Crystal  Case  Method  Remark  Result
carbon at a Σ7 (321)[1̄11] symmetrical tilt grain boundary in face-centered cubic rhodium  solute in interstitial positions, 1.23 per nm² of boundary area  LAK + Landauer transport  the same calculation in r2SCAN missed its lab check on pure metals' clean boundaries; may not be converged  RA_doped − RA_clean -0.010 fΩ m²; area-normalized resistance 0.484 fΩ m²; average probability of electron reflection 53.0 %; Landauer G/A 1.094 ×10¹⁵ S/m²
carbon at the asymmetric Σ75 (3 4̄ 0)/(2 1̄1 10) grain boundary with 52.2° misorientation in body-centered cubic tungsten  minimum-energy arrangement found, solute density 2.66 atoms nm⁻²  r2SCAN + Landauer transport  this method missed its lab check on pure metals' clean boundaries  RA_doped − RA_clean 0.042 fΩ m²; area-normalized resistance 1.67 fΩ m²; average reflection probability R for electrons incident from the (3 4̄ 0) grain 57.4 %; average reflection probability R for electrons incident from the (2 1̄1 10) grain 57.8 %; Landauer G/A 0.3456 ×10¹⁵ S/m²